First-principles data

[DFT (LDA)] potassium bismuth niobium oxide KBiNb₂O₆ (space group P4mm, no. 99) (remark: doubtful: it includes the strain energy of another functional's geometry): formation energy = -2.47 eV/atom
[DFT-PBEsol] TaMoCuPt (space group Pmmm) (remark: without LO-TO splitting): highest Γ-point phonon frequency = 222 cm-1
[DFT (r2SCAN)] lutetium niobium oxide LuNbO₄ (space group Cmc2₁, no. 36): formation energy = -3.30 eV/atom
[r2SCAN+D3(BJ)] CaZrP₂O₈ (space group C2/m, no. 12), using the SrZrP₂O₈ cell parameters (remark: without LO-TO splitting): highest Γ-point phonon frequency = 1194 cm-1
[PET-OMAD-S (machine-learned potential)] Cd₄S₃Te (space group P3m1, no. 156) (remark: without LO-TO splitting): highest Γ-point phonon frequency = 290 cm-1
[PET-OMAD-S (machine-learned potential)] BiTeO (space group I4/mmm, no. 139): G_Hill = 13.98 GPa, VRH Young's modulus = 39.26 GPa, elastic modulus C11 = 106.9 GPa, elastic modulus C12 = 66.55 GPa, elastic modulus C13 = 41.71 GPa, elastic modulus C33 = 104.9 GPa
[OFR2] intermetallic Mg₂Sc₂Pt₃ (space group R3̄m, no. 166): calculated band gap = 0.00 eV
[rMS-RPBEl] intermetallic Sr₂PtZn (space group Amm2, no. 38): DOS near EF (about ±0.2 eV) = 0.552 states/eV per atom, average Fermi velocity = 4.617 10⁵ m/s
[r2SCAN+SOC] MoC (space group Cmcm), at 8 GPa: DOS near EF (about ±0.2 eV) = 0.459 states/eV per atom, average Fermi velocity = 6.204 10⁵ m/s
[r2SCAN+rVV10+SOC] Mo₄Se₅Te₃ (space group P3m1, no. 156): cell volume per atom = 22.4 A^3/atom
[LAK] yttrium scandium indium nitride YScIn₂N₄ (space group Pmm2, no. 25) (remark: doubtful: it includes the strain energy of another functional's geometry): formation energy = -0.94 eV/atom
[DFT (r2SCAN)] intermetallic NbVFe (space group Imma, no. 74), under biaxial strain of +2.4% in the (010) plane (remark: doubtful): magnetization M = 0.48 Bohr magnetons per atom